Crystal, Space group, Theory, Magnetization M [μB/atom]
AlCl₆LiRb₂, "Fm3̄m, No. 225", r2SCAN+rVV10, 0.00